Calculations on ZrSc$_{3}$Ag$_{3}$Se$_{8}$ (R$\bar{3}$m, #166) with r2SCAN yield an elastic constant C$_{11}$ of 112 GPa, an elastic constant C$_{12}$ of 37.5 GPa, an elastic constant C$_{13}$ of 39.1 GPa, an elastic constant C$_{33}$ of 73.1 GPa, an elastic constant C$_{44}$ of 5.6 GPa and an elastic constant C$_{14}$ of -3.2 GPa.